Simulation summary

solid Os(C7H10)(C6H6) (C7H10 has SMILES CC1=CCCC=C1) (molecular crystal, P212121, Z = 4 (primitive cell), model packing from the Ru analogue, not an observed structure) was studied in PBE0-D4//rev-vdW-DF2 (remark: the same calculation in rev-vdW-DF2 missed its lab check on differences between like compounds; melting and decomposition are ignored; this method overstates metal-organics' vapor pressures, on average over tenfold), where its log10 of the vapor pressure in Pa (25 °C) equals 0.7, its log10 of the vapor pressure in Pa (50 °C) equals 1.9, its log10 of the vapor pressure in Pa (100 °C) equals 3.7, its log10 of the vapor pressure in Pa (150 °C) equals 5.2 and its sublimation temperature at a vapor pressure of 1 Torr equals 329 K. Within r2SCAN-D4//rev-vdW-DF2, solid In2(mmp)2(Me)4 (P21/c phase, molecular solid, 2 formula units in each primitive cell) (remark: the same calculation in rev-vdW-DF2 missed its lab check on differences between like compounds; melting and decomposition are ignored; this method overstates metal-organics' vapor pressures, on average over tenfold) is found to have a log10 of the vapor pressure in Pa (25 °C) of -1.0, a log10 of the vapor pressure in Pa (75 °C) of 1.7, a log10 of the vapor pressure in Pa (125 °C) of 3.7, a log10 of the vapor pressure in Pa (175 °C) of 5.2 and a sublimation temperature at a vapor pressure of 1 Torr of 358 K.